DFT results

crystal & space group & system & theory & result \\
\hline
Al$_2$Ga$_2$N$_3$Sb & Pm & - & PET-MAD-S 1.6 (machine-learned potential) & lowest optical phonon frequency at Γ (imaginary shown as negative) 88.36 cm-1 \\
AsI$_4$N$_2$P & Cm & - & PET-MAD-S 1.6+D3(BJ) (machine-learned potential) & lowest optical phonon frequency at Γ (imaginary shown as negative) 15.27 cm-1 \\
Mg-Ag compound Mg$_3$Ag$_{13}$ & P4mm & - & EAM (force field) & lowest optical phonon frequency at Γ (imaginary shown as negative) 38.46 cm-1 \\
SnTiSi2O8 & I-4m2 & - & PBEsol & lowest optical phonon frequency at Γ (imaginary shown as negative) 138.7 cm-1; ε$_∞$ (isotropic average) 4.788; n$_∞$ (orientational average) 2.188; extraordinary minus ordinary refractive index 0.023 \\
Bi2O2Se & I4/mmm & -4.5% uniaxial strain along [001] & PET-OMAD-S (machine-learned potential) & lowest optical phonon frequency at Γ (imaginary shown as negative) 58.68 cm-1 \\
HfWCN & Pmn21 & - & PET-MAD-S 1.6 (machine-learned potential) & lowest optical phonon frequency at Γ (imaginary shown as negative) 124.2 cm-1 \\
potassium platinum palladium fluoride K$_4$PtPdF$_{12}$ & R$\bar{3}$m & - & PET-MAD-S 1.6 (machine-learned potential) & lowest optical phonon frequency at Γ (imaginary shown as negative) 41.64 cm-1 \\
PbSSn$_4$Te$_4$ & R3m & - & SevenNet-0 (machine-learned potential) & lowest optical phonon frequency at Γ (imaginary shown as negative) -44.67 cm-1 \\
Fe$_2$SbTe & P$\bar{6}$m2 & - & PET-OMat-S (machine-learned potential) & lowest optical phonon frequency at Γ (imaginary shown as negative) 103.5 cm-1 \\
strontium zirconium titanium oxide Sr$_3$ZrTi$_2$O$_9$ & Cmmm & - & LDA & lowest optical phonon frequency at Γ (imaginary shown as negative) -179.0 cm-1 \\
gallium arsenide Ga$_6$As & R$\bar{3}$m & - & PBE & lowest optical phonon frequency at Γ (imaginary shown as negative) 42.76 cm-1 \\
cobalt chloride (CoCl$_2$) & P$\bar{3}$m1 & using the CoBr$_2$ cell parameters & r²SCAN+rVV10 & lowest optical phonon frequency at Γ (imaginary shown as negative) 153.0 cm-1 \\